DFT results

formula & space group & system & functional & strain normal to the (001) plane [%] \\
\hline
high-temperature Ru2Ge3 & - & ε_biax = -1.5% in the (001) plane & r2SCAN meta-GGA & 1.347 \\
Cu2HgSnS4 & I-42m & -1.5% biaxial strain in the (001) plane & r2SCAN meta-GGA & 2.034 \\
Rb2VF4 & I4/mmm & +0.5% biaxial strain in the (001) plane & HSE06 hybrid DFT & -0.285 \\
tetragonal RuCo2Si2 & I4/mmm, #139 & ε_biax = -1% in the (001) plane & r2SCAN meta-GGA & 1.216 \\
tetragonal YBaSe2F & P4/mmm, #123 & ε_biax = -3% in the (001) plane & r2SCAN meta-GGA & 0.773 \\
Zn2SSe & P-4m2 & +2.4% biaxial strain in the (001) plane & r2SCAN meta-GGA & -2.921 \\
LaAgSi & I41md & -2.4% biaxial strain in the (001) plane & r2SCAN meta-GGA & 1.667 \\
trirutile Ta2MgO6 & - & ε_biax = +1.5% in the (001) plane & r2SCAN meta-GGA & -0.838 \\
Z phase (CrTaN) & - & ε_biax = +0.75% in the (001) plane & r2SCAN meta-GGA & -0.405 \\
tetragonal Co2FeSb & I4/mmm, #139 & ε_biax = -0.5% in the (001) plane & DFT (PBEsol) & 0.656 \\
tetragonal VK3O4 & I-42m, #121 & ε_biax = -1% in the (001) plane & r2SCAN meta-GGA & 1.466 \\
tetragonal GaRhSr & P4/nmm, #129 & ε_biax = -0.75% in the (001) plane & r2SCAN meta-GGA & 0.946 \\
tetragonal AgCu3Cl4 & I-42m, #121 & ε_biax = -0.8% in the (001) plane & HSE06 hybrid DFT & 1.262 \\
stannite ZnCu2GeSe4 & I-42m, #121 & ε_biax = +1% in the (001) plane & r2SCAN meta-GGA & -1.203 \\
tetragonal Bi2TmO4Br & P4/mmm, #123 & ε_biax = +0.75% in the (001) plane & DFT (PBEsol) & -0.625 \\
Cd3HgTl4Cl4 & I-42m & +1.2% biaxial strain in the (001) plane & r2SCAN meta-GGA & -1.011 \\
tetragonal ZnAgPO4 & I-4, #82 & ε_biax = +0.8% in the (001) plane & r2SCAN meta-GGA & -1.341 \\
tetragonal NbZrAs & I4/mmm, #139 & ε_biax = +1.6% in the (001) plane & r2SCAN meta-GGA & -0.943 \\
tetragonal MgCsRbBrCl3 & I4mm, #107 & ε_biax = +1% in the (001) plane & HSE06 hybrid DFT & -0.731 \\
tetragonal CdRb2F4 & I4/mmm, #139 & ε_biax = +0.8% in the (001) plane & r2SCAN meta-GGA & -0.534 \\
tetragonal ZrBaO3 & I4/mcm, #140 & ε_biax = +3% in the (001) plane & DFT (PBEsol) & -1.510 \\
tetragonal AlInP2 & I-42d, #122 & ε_biax = -3% in the (001) plane & HSE06 hybrid DFT & 3.008 \\
tetragonal PdPt6Ti & P4/mmm, #123 & ε_biax = -1% in the (001) plane & r2SCAN meta-GGA & 1.214 \\
tetragonal AlGa2NP2 & I-4m2, #119 & ε_biax = -2.4% in the (001) plane & r2SCAN meta-GGA & 2.297 \\